Calculated properties

crystal  system  functional  remark  shortest S–C bond length [Å]  length of the longest sulfur–carbon bond [Å]  S–Ru(surf) bond length [Å]  S–Al(surf) bond length [Å]  height h above the top non-H atom of the adsorbate-free slab [Å]
clean (110) surface of RuAl  S atom (bonded to 2 C, and to Ru and Al of the surface) of intact adsorbed thiophene, 1.00 nm⁻² coverage  r2SCAN+rVV10  at best metastable, as a reacted form is lower  1.87  1.93  2.34  2.45  2.0